compound  space group  case  method  remark  result
gaseous ZnF(OH)  -  name: fluoro(hydroxo)zinc  B2GP-PLYP-D3(BJ)//ωB97X-D3(BJ)  not checked against measurements  vertical ionization potential 11.71 eV; adiabatic ionisation energy 11.40 eV; vertical EA 0.10 eV; adiabatic EA 0.51 eV; vertical detachment energy of the anion 1.89 eV
reactant complex of the gas-phase ligand exchange Ir(C2H4)2Cp + AlCl3 → Ir(C2H4)2Cl + AlCpCl2  -  singlet  ωB97X-D3(BJ)  -  bond order (Mayer) of the longer extra carbon–aluminum bond joining the two reactants 0.12; net Hirshfeld charge on the first reactant moiety 0.49 e
the aqueous cleavage of the Si-C bond of Si(OH)3-CH2SiH3 (a cluster model of SiC or SiCO) by H3PO4  -  3 further explicit waters, etchant at 1 mol/L, dissociative path  ωB97M-V/C-PCM//B3LYP-D4  this method missed its lab check  Gibbs energy of activation at 25 °C taken as the largest increase from the reactants or any preceding minimum 147.7 kJ/mol; common logarithm of the transition-state theory (TST) rate per bond per second in 1 molar etchant at 25 °C -13.1
Ta(HCl)(NH)Cl3* → Ta(NH)Cl3* + HCl* on TaN(10-11) (ε phase, N-term.)  -  -  optB88-vdW//rev-vdW-DF2  the same calculation in rev-vdW-DF2 missed its lab check; a reactant or product has no intact minimum  activation energy from the adsorbed reactant 0.05 eV
aqueous oxidation of the Si-H bond of Si(OSiH3)3-H (a cluster model of silicon's native oxide) by H2O2  -  3 further explicit waters, etchant at 1 mol/L, multistep oxidation  LC-ωPBE-D3(BJ)/SMD//B3LYP-D4  this method missed its lab check; in ωB97M-V/SMD it lies below a neighboring minimum, so is no barrier from that side  ΔG_TS1 vs. isolated reactants (Si–O bond making plus 2 H transfers, T = 25 °C) 79.9 kJ/mol
otherwise H-covered Si(110)  -  reaction Al(CH3)3(g) → Al(CH3)2* + CH3* (dissociative adsorption) at two bonded surface atoms (bare Si and bare Si), 1.25 nm² cell  HSE06-D3(BJ)//r2SCAN+rVV10 with a ωB97M-V cluster correction  r2SCAN+rVV10 missed its lab check on barriers; a barrierless path may exist; the saddle may be that of another motion  barrier height referenced to the adsorbed state 0.00 eV; transition state energy with respect to the isolated reactants -0.83 eV; reverse barrier 1.85 eV
Ir(CO)2(NO)⁻ formation from gaseous Ir(CO)3(NO) by electron-induced dipolar dissociation with loss of CO⁺  -  -  PBE0-D3(BJ)//ωB97X-D3(BJ)  not checked against measurements  thermochemical onset at 0 K 13.20 eV
Ru5Si3  Pbam, no. 55  r2SCAN structure, axes c < a < b  DFT-r2SCAN  -  Sharvin conductance per unit area through the (001) plane 0.617 ×10¹⁵ S/m²; Sharvin conductance per unit area through the (100) plane 0.408 ×10¹⁵ S/m²; Sharvin conductance per unit area through the (010) plane 0.375 ×10¹⁵ S/m²; Sharvin conductance per unit area through the (110) plane 0.397 ×10¹⁵ S/m²; Sharvin conductance per unit area through the (101) plane 0.570 ×10¹⁵ S/m²; Sharvin conductance per unit area through the (011) plane 0.594 ×10¹⁵ S/m²